First-principles data

CCSD(T) with measured sublimation enthalpies gives the reaction Rh(EtCp)(chd)(g) + 13 O2(g) → Rh(s) + 13 CO2(g) + 17/2 H2(g) (chd: 1,3-cyclohexadiene) a reaction enthalpy at 298 K of -55.09 eV.

rev-vdW-DF2//r2SCAN+rVV10 predicts that the reaction [C4H12NSi]* + Ta(NMe2)5 → NMe2* + [C4H12NSi]Ta(NMe2)4* (Ta(NMe2)5 = pentakis(dimethylamido)tantalum) at a full inhibitor layer of bis(dimethylamino)dimethylsilane (bound by SiMe2(NMe2)2 → SiC4H12N* + C2H6N*; 1.3 per nm²) on bare W(110) slab (surface cell area 1.48 nm²) (remark: not checked against measurements; from a constrained structure, not a true saddle) has a transition-state energy (relative to the separated reactants) of 3.90 eV and an activation barrier (from the adsorbed state) of 4.52 eV.

rev-vdW-DF2 gives a 3-atom Pd cluster on α-cristobalite SiO2(101) with 4.9 single silanols per nm² (unreacted with the surface) (remark: the same calculation in r2SCAN+rVV10 missed its lab check; rests on an intact structure that is metastable against reacting with the surface; the flat form isn't level) an energy of the heaped or upright form less the flat-lying form of -0.12 eV.

r2SCAN on r2SCAN+rVV10 geometries predicts that the reaction Si-O + H2O → Si-OH + H-O of one molecule with one Si-O bond in hydrogen-free a-SiOC containing 9 at.% carbon (Si₄₂C₁₀O₆₄ cell) (one representative site, d(Si–O) = 1.63 Å, ∠Si–O–Si = 134°, attacked Si bound to 4 O, leaving O to 2 Si) (remark: barely checked against measurements; the glass is a bond-switching model; probably about 0.2 eV too low, to judge by coupled cluster on molecules; the attacked bond doesn't fully break) has a transition-state energy (relative to the free gas and the empty glass) of 1.47 eV and an activation barrier (from the molecule's lowest state beside the bond) of 1.42 eV.

harmonic transition-state theory on RPBE//rev-vdW-DF2 predicts that H atom transfer from adsorbed PH₂ to the Al-terminated RuAl(100) surface, leaving PH* (remark: the saddle has no imaginary mode on a rigid slab) has a log10 of the forward rate constant in s⁻¹ (200 °C) of 7.4, a log10 of the forward rate constant in s⁻¹ (300 °C) of 8.3, a log10 of the forward rate constant in s⁻¹ (400 °C) of 9.0 and a log10 of the backward rate constant in s⁻¹ (300 °C, per site at unit coverages) of 8.8.

RPBE//rev-vdW-DF2 predicts that the Ni(CO)₄ adsorbate on the NiAl(110) slab with mixed Al–Ni termination and a pre-existing Al adlayer of 12.8 atoms/nm² (supercell area of 0.94 nm²) (remark: the same calculation in rev-vdW-DF2 missed its lab check on clean surfaces; the surface itself rearranges; an adsorbed state may be short-lived) has an adsorption energy (negative if bound) of 0.61 eV.

transition-state theory on r2SCAN+rVV10 gives the etch step (*Ge)2(*GeH)GeH + NH3(g) → (*Ge)(*GeH)GeH(NH2) + *GeH (NH3 breaking the Ge-Ge back bond) on hydrogen-passivated Ge(100)-2×1 surface with one hydrogen atom on each dimer atom (cell area 1.28 nm²) (remark: this method missed its lab check on barriers) a log10 of the rate of crossing the barrier in s⁻¹ (from the gas at 1 Torr, per free site, 25 °C) of -20.5, a log10 of the rate of crossing the barrier in s⁻¹ (from the gas at 1 Torr, per free site, 250 °C) of -10.7, a log10 of the rate of crossing the barrier in s⁻¹ (from the gas at 1 Torr, per free site, 600 °C) of -5.3, a log10 of the rate constant of crossing the barrier in s⁻¹ (from the adsorbed state, 25 °C) of -15.5, a log10 of the rate constant of crossing the barrier in s⁻¹ (from the adsorbed state, 250 °C) of -4.2 and a log10 of the rate constant of crossing the barrier in s⁻¹ (from the adsorbed state, 600 °C) of 1.8.

r2SCAN gives a lithium-on-zinc substitution complexed with an interstitial hydrogen atom in indium gallium zinc oxide (InGaZnO₄) (P2/m, No. 10) (ordered cations, ground-state configuration in each charge state) (remark: not checked against measurements) a relaxation volume (charge 0) of -0.2 Å³, a slope of the formation energy with tensile biaxial strain in the (001) plane (charge 0) of 27 meV/% and a slope of the formation energy with tensile strain under uniaxial stress along [100] (charge 0) of 2 meV/%.

r2SCAN gives an O atom (bonded to 4 In; 3.60 Å from the defect) at an O vacancy (charge +2; the missing O was bonded to 2 In and 1 Ga; nearest metals In at 2.1 Å, In at 2.2 Å, Ga at 2.2 Å, In at 3.2 Å and In at 3.9 Å) in amorphous mixed oxide of indium, gallium and zinc in the atomic proportions 4:1:1 (remark: such values missed their lab check; a learned potential made the glass) a quadrupole coupling C_Q of ¹⁷O of -2.09 MHz and a field-gradient asymmetry η of 0.56.

r2SCAN gives a carbon-on-silicon substitution complexed with an interstitial hydrogen atom in β-trisilicon tetranitride (q = -3) (remark: such values missed their lab check; the frozen core may make Si's shifts 10 to 20% too large) an initial-state Si 2p binding-energy shift from the perfect crystal (one atom 3.3 Å from the defect's centre) of -2.11 eV.

HSE06 on r2SCAN geometries predicts that the recoil ejection of Cl from the surface of amorphous HfO2 with 6.7 OH per nm², then modified (OH replaced by Cl: 0.8 per nm²) (outermost Cl coordinated to 1 Hf of the surface, kicked straight out along the normal, lateral cell area 1.19 nm², 0 K) (remark: not checked against measurements; a learned potential made the glass) has a frozen-atom removal energy (to take neutral Cl far away with every atom frozen) of 5.68 eV.

PBEsol + Boltzmann transport predicts that InAgLi₂ (F-43m, No. 216) (remark: the same calculation in r2SCAN missed its lab check) has an electron mean free path at 295 K, as ρλ over the phonon-limited resistivity of 12.8 nm and a current-weighted electron mean free path at 295 K of 13.3 nm.

harmonic transition-state theory on r2SCAN+rVV10//rev-vdW-DF2 predicts that the decomposition of adsorbed Si(CH₃)₂(OC(CH₃)(CHC(CH₃)(O))) to adsorbed Si(CH₃)(OC(CH₃)(CHC(CH₃)(O))) and adsorbed CH₃ on Ir(111) (remark: the same calculation in rev-vdW-DF2 missed its lab check on barriers) has a log10 of the forward rate constant in s⁻¹ (200 °C) of 10.8, a log10 of the forward rate constant in s⁻¹ (300 °C) of 11.0, a log10 of the forward rate constant in s⁻¹ (400 °C) of 11.2 and a log10 of the backward rate constant in s⁻¹ (300 °C, per site at unit coverages) of 6.2.

LAK with a full core hole on r2SCAN geometries predicts that an O atom (of a hydroxyl; neighbours In at 2.16 Å (which has 5 O), In at 2.33 Å (5 O), In at 2.34 Å (6 O); H at 0.967 Å; 0.97 Å from the defect) at interstitial H (charge +1; as a hydroxyl; nearest metals In at 2.7 Å, In at 2.7 Å, In at 2.7 Å, In at 2.8 Å and In at 2.9 Å) in In₂O₃ in the amorphous state (broadened by 1 eV, energy scale aligned to the experimental peak of ZnO) (remark: not checked against measurements; a learned potential made the glass) has a peak cross-section of the O K-edge absorption (1st of 3 peaks) of 1.30 Mb, a peak cross-section of the O K-edge absorption (2nd of 3 peaks) of 0.91 Mb and a peak cross-section of the O K-edge absorption (3rd of 3 peaks) of 0.43 Mb.

PBE0-D3(BJ)//ωB97X-D3(BJ) predicts that the formation of the ZrCl₂⁺/Br⁻ ion pair in electron collisions with free ZrCl₂Br molecules (remark: not checked against measurements) has a thermochemical threshold energy at 0 K of 8.52 eV.

r2SCAN predicts that an extra Rh atom in amorphous NbN (relaxed from the largest voids, mean over sites) (remark: a learned potential made the glass) has a Bader charge of Rh (at the easiest hop's saddle) of -0.28 e, a Bader volume of Rh (at the easiest hop's saddle) of 17.9 Å³, a magnetic moment of Rh (at the easiest hop's saddle) of 0.0 μB and a distance from Rh to its nearest atom (at the easiest hop's saddle) of 2.09 Å.

r2SCAN+rVV10 predicts that Cu on free-standing pristine 1L 1H-MoS₂ under +4% biaxial strain (tensile) (remark: this method missed its lab check) has a binding energy (at its deepest site, against the free atom, positive if bound) of 2.26 eV, an energy relative to the free atom (at the transition state for passing through) of 0.34 eV, an energy relative to bulk Cu (at its deepest site) of 1.88 eV and an energy relative to bulk Cu (at the transition state for passing through) of 4.48 eV.

LAK on r2SCAN geometries predicts that a Zn atom (bonded to 5 O; 2.29 Å from the defect) at interstitial H (charge +1; as a hydroxyl; nearest metals Zn at 2.3 Å, Zn at 2.3 Å, Zn at 2.5 Å, In at 2.6 Å and In at 2.7 Å) in amorphous mixed oxide of indium, gallium and zinc in the atomic proportions 3:1:2 (remark: such values missed their lab check; a learned potential made the glass) has a quadrupole coupling C_Q of ⁶⁷Zn of -13.8 MHz.

HSE06 predicts that regular O site near the interface between amorphous InGaZn₄O₇ and amorphous Al₂O₃ on top of it (3.0 Å into the amorphous Al2O3 from interface 2, total charge +1, reaction: O-H → H on another O, sought towards the channel's middle) (remark: one path at one site in one model; not checked against measurements) has a forward barrier of 0.16 eV, a reverse barrier of 0.95 eV and a reaction energy (final less initial state) of -0.79 eV.

r2SCAN predicts that molybdenum (Mo) (Im-3m, No. 229) (under isotropic tensile stress) (remark: past the first instability in r2SCAN) has a hydrostatic tensile stress (at 18% mean linear strain) of 44.9 GPa and a hydrostatic tensile stress (at 20% mean linear strain) of 43.9 GPa.

LAK on r2SCAN geometries predicts that an O atom (neighbours Ga at 1.83 Å (which has 4 O), Ga at 1.94 Å (5 O), In at 2.17 Å (5 O); 3.33 Å from the defect) at an O vacancy (charge +1; the missing O was bonded to 2 In and 2 Zn; nearest metals In at 1.9 Å, In at 2.3 Å, Zn at 2.3 Å, Zn at 2.4 Å and Zn at 3.4 Å) in amorphous mixed oxide of indium, gallium and zinc in the atomic proportions 1:3:2 (remark: not checked against measurements; a learned potential made the glass; this form is never the stable one in HSE06) has an isotropic ¹⁷O hyperfine coupling of -43.3 MHz, a principal ¹⁷O hyperfine value (smallest in size) of -35.0 MHz, a principal ¹⁷O hyperfine value (middle in size) of -35.4 MHz and a principal ¹⁷O hyperfine value (largest in size) of -59.5 MHz.

ωB97X-D3(BJ) predicts that gaseous InH2(hmds)⁺ (doublet, cation of: (bis(trimethylsilyl)amido)dihydridoindium) has a In-H distance (center to ligand) of 1.688 Å, a In-N distance of 2.164 Å, a H-In-H angle of 144 degrees and a H-In-N angle of 108 degrees.

binary-encounter-Bethe (BEB) theory on Hartree-Fock orbitals with an ωB97M-V threshold gives gaseous Sb(SiMe3) (name: (trimethylsilyl)antimony) (remark: not checked against measurements) a peak total electron-impact ionization cross section of 17.6 Å² and an electron energy at the peak of the ionization cross section of 60 eV.

B2GP-PLYP-D3(BJ)//ωB97X-D3(BJ) predicts that the gas-phase dissociative electron attachment e⁻ + EtSH → CH3CHSH + H⁻ (parent molecule: ethanethiol) (remark: not checked against measurements) has a thermochemical threshold energy at 0 K of 3.37 eV.

RPBE//rev-vdW-DF2 predicts that the reaction MoNF2* → MoNF* + F* on Mo/N-terminated β-Mo2N(001) (remark: this method puts whole depositions too far uphill) has a reaction energy (each species adsorbed separately) of -0.12 eV.

r2SCAN gives the 11 non-hydroxyl O atoms (those within 4 Å of the defect) at interstitial H (charge -1; as a hydroxyl; nearest metals Zn at 2.5 Å, Zn at 2.5 Å, In at 2.5 Å, Zn at 2.6 Å and Zn at 2.8 Å) in amorphous oxide of In and Zn in the atomic ratio 1:2 (remark: not checked against measurements; a learned potential made the glass; metals trap two of the electrons, and in HSE06 such forms are almost never as stable as charge +1; without the cell's charged background, about 0.2 eV higher per unit of positive charge) a mean initial-state O 1s binding-energy shift (relative to the same atoms without the defect) of 0.00 eV.

HISS predicts that regular O site near the interface between amorphous InGaZn₄O₇ and amorphous HfO₂ on top of it (2.9 Å into the amorphous InGaZn4O7 from interface 2, total charge +1, reaction: O-H → H on another O, sought towards the channel's middle) (remark: one path at one site in one model; the reactants have a lower arrangement; not checked against measurements) has a forward barrier of 0.45 eV and a reaction energy (final less initial state) of 0.29 eV.

ωB97M-V//ωB97X-D3(BJ) gives the gas-phase dissociation RhCp(CNMe)⁻ → Rh(CNMe)⁻ + Cp (CNMe: methyl isocyanide) (remark: not checked against measurements) a dissociation energy at 0 K of 3.54 eV.

r2SCAN gives interstitial I in Al3Sc (Pm-3m) (most stable site, I takes a site of Al and pushes that atom out, I next to 10 Al and 4 Sc, host Al displaced off the lattice sites) a vibrational energy ħω of I in the fixed host (lowest of three modes) of 13 meV, a vibrational energy ħω of I in the fixed host (middle of three modes) of 14 meV and a vibrational energy ħω of I in the fixed host (highest of three modes) of 14 meV.

B2GP-PLYP-D3(BJ)//ωB97X-D3(BJ) gives the formation of the SiF₃⁺/H⁻ ion pair in electron collisions with free SiHF₃ molecules (remark: not checked against measurements) a thermochemical threshold energy at 0 K of 12.77 eV.

r2SCAN+rVV10//rev-vdW-DF2 predicts that the reaction TiCpCl2* → TiCl2* + (Cp)* on N/Ti-terminated TiN(100) (remark: this method puts whole depositions too far uphill) has a reaction energy (each species adsorbed separately) of 1.00 eV.

r2SCAN ΔSCF gives a Ga atom (neighbours O at 1.92, 1.97, 1.97, 1.99 and 2.05 Å; H at 1.72 Å; nearest metal Ga at 2.69 Å; 1.72 Å from the defect) at interstitial H (charge -1; as H on metal; nearest metals Ga at 1.7 Å, Ga at 1.8 Å, Ga at 2.6 Å, Ga at 3.2 Å and Ga at 3.4 Å) in amorphous Ga2O3 (remark: not checked against measurements; a learned potential made the glass; usually not the lowest form at this charge; without the cell's charged background, about 0.2 eV higher per unit of positive charge) a core-level Ga 2p binding-energy shift (relative to its element's mean in the defect-free film) of -0.88 eV.